First-principles data

[r²SCAN] intermetallic FeRuRh2 in P4/mmm: colour parameter L* = 89, CIE 1976 a* coordinate = 0.00, b* coordinate in CIELAB colour space = 1, chroma in the CIE L*a*b* colour space = 1
[r²SCAN] intermetallic Y2Mg7 in Cmcm: colour parameter L* = 85, CIE 1976 a* coordinate = 1, b* coordinate in CIELAB colour space = 4, chroma in the CIE L*a*b* colour space = 4
[r²SCAN] intermetallic HfFe4Ga in F-43m: colour parameter L* = 79, CIE 1976 a* coordinate = 1, b* coordinate in CIELAB colour space = 4, chroma in the CIE L*a*b* colour space = 4
[r²SCAN] Sc2MgAu4Ga in R-3m: colour parameter L* = 79, CIE 1976 a* coordinate = 4, b* coordinate in CIELAB colour space = 10, chroma in the CIE L*a*b* colour space = 11
[r²SCAN] intermetallic CaSn3 in P4mm: colour parameter L* = 92, CIE 1976 a* coordinate = -1, b* coordinate in CIELAB colour space = 3, chroma in the CIE L*a*b* colour space = 3
[r²SCAN] intermetallic Sr2Pt4In3Bi in P-4m2: colour parameter L* = 83, CIE 1976 a* coordinate = 3, b* coordinate in CIELAB colour space = 12, chroma in the CIE L*a*b* colour space = 12
[r²SCAN] intermetallic Mg5VRh6 in Cmmm: colour parameter L* = 82, CIE 1976 a* coordinate = 0.00, b* coordinate in CIELAB colour space = -1, chroma in the CIE L*a*b* colour space = 1
[r²SCAN] strontium copper silicide SrCu4Si2 in Cmmm: colour parameter L* = 76, CIE 1976 a* coordinate = 3, b* coordinate in CIELAB colour space = 6, chroma in the CIE L*a*b* colour space = 7
[r²SCAN] intermetallic Hf3NiRh2Al3 in P-62m: colour parameter L* = 78, CIE 1976 a* coordinate = -4, b* coordinate in CIELAB colour space = 0.00, chroma in the CIE L*a*b* colour space = 4
[r²SCAN] Ti3IrSe6 in R-3: colour parameter L* = 67, CIE 1976 a* coordinate = 2, b* coordinate in CIELAB colour space = 0.00, chroma in the CIE L*a*b* colour space = 2
[r2SCAN+rVV10] praseodymium ytterbium selenide PrYbSe3 in Cmcm: colour parameter L* = 55, CIE 1976 a* coordinate = -1, b* coordinate in CIELAB colour space = -1, chroma in the CIE L*a*b* colour space = 1
[r²SCAN] platinum boride Pt6B in Fddd: colour parameter L* = 84, CIE 1976 a* coordinate = 1, b* coordinate in CIELAB colour space = 7, chroma in the CIE L*a*b* colour space = 7
[r²SCAN] intermetallic Mg2PtZn6 in P-3m1: colour parameter L* = 87, CIE 1976 a* coordinate = 3, b* coordinate in CIELAB colour space = 2, chroma in the CIE L*a*b* colour space = 4
[r²SCAN] niobium zinc tin carbide Nb4ZnSnC2 in P-6m2: colour parameter L* = 75, CIE 1976 a* coordinate = 2, b* coordinate in CIELAB colour space = 2, chroma in the CIE L*a*b* colour space = 3
[r2SCAN+rVV10] yttrium aluminum selenide Y4AlSe3 in Cmmm: colour parameter L* = 68, CIE 1976 a* coordinate = 3, b* coordinate in CIELAB colour space = 5, chroma in the CIE L*a*b* colour space = 6
[r²SCAN] intermetallic ScCuZn3 in P21/m: colour parameter L* = 79, CIE 1976 a* coordinate = 3, b* coordinate in CIELAB colour space = 8, chroma in the CIE L*a*b* colour space = 9
[r²SCAN] RhIrPt2 in P4mm: colour parameter L* = 91, CIE 1976 a* coordinate = 0.00, b* coordinate in CIELAB colour space = 2, chroma in the CIE L*a*b* colour space = 2
[r²SCAN] NiAs-type IrSn: colour parameter L* = 79, CIE 1976 a* coordinate = 2, b* coordinate in CIELAB colour space = 5, chroma in the CIE L*a*b* colour space = 5
[r²SCAN] Sr2Cu4AsP3 in P-4m2: colour parameter L* = 60, CIE 1976 a* coordinate = 13, b* coordinate in CIELAB colour space = -10, chroma in the CIE L*a*b* colour space = 16
[r²SCAN] intermetallic PtAg5Au4 in P4/mmm: colour parameter L* = 88, CIE 1976 a* coordinate = -3, b* coordinate in CIELAB colour space = 20, chroma in the CIE L*a*b* colour space = 20
[r²SCAN] NbPd6Ag in P4/mmm: colour parameter L* = 85, CIE 1976 a* coordinate = -1, b* coordinate in CIELAB colour space = 2, chroma in the CIE L*a*b* colour space = 3
[r²SCAN] intermetallic CaPdGa2Al in Imm2: colour parameter L* = 84, CIE 1976 a* coordinate = -4, b* coordinate in CIELAB colour space = 14, chroma in the CIE L*a*b* colour space = 14
[r²SCAN] vanadium molybdenum phosphide VMoP2 in P-3m1: colour parameter L* = 77, CIE 1976 a* coordinate = 1, b* coordinate in CIELAB colour space = 5, chroma in the CIE L*a*b* colour space = 5
[r²SCAN] Sc6CO5 in C2/m: colour parameter L* = 89, CIE 1976 a* coordinate = -7, b* coordinate in CIELAB colour space = 41, chroma in the CIE L*a*b* colour space = 42
[r²SCAN] Co3B in Cmcm: colour parameter L* = 79, CIE 1976 a* coordinate = 1, b* coordinate in CIELAB colour space = 2, chroma in the CIE L*a*b* colour space = 2
[r²SCAN] Zr2Rh4In3 in C2/m: colour parameter L* = 77, CIE 1976 a* coordinate = -2, b* coordinate in CIELAB colour space = 2, chroma in the CIE L*a*b* colour space = 3
[r2SCAN+rVV10] indium molybdenum sulfide InMoS2 in P63/mmc: colour parameter L* = 66, CIE 1976 a* coordinate = -2, b* coordinate in CIELAB colour space = -3, chroma in the CIE L*a*b* colour space = 4
[r²SCAN] intermetallic SrMgIrZn in R3m: colour parameter L* = 79, CIE 1976 a* coordinate = 0.00, b* coordinate in CIELAB colour space = -3, chroma in the CIE L*a*b* colour space = 3
[r²SCAN] Ag3In2Sn2 in C2/m: colour parameter L* = 88, CIE 1976 a* coordinate = 1, b* coordinate in CIELAB colour space = 2, chroma in the CIE L*a*b* colour space = 2
[r²SCAN] intermetallic RhPt4 in I4/m: colour parameter L* = 90, CIE 1976 a* coordinate = 0.00, b* coordinate in CIELAB colour space = 2, chroma in the CIE L*a*b* colour space = 2
[r²SCAN] Hf6MnIr5 in Immm: colour parameter L* = 73, CIE 1976 a* coordinate = 4, b* coordinate in CIELAB colour space = 3, chroma in the CIE L*a*b* colour space = 5
[r²SCAN] dinickel silicide (Ni2Si) in Pmmn: colour parameter L* = 79, CIE 1976 a* coordinate = -2, b* coordinate in CIELAB colour space = 8, chroma in the CIE L*a*b* colour space = 8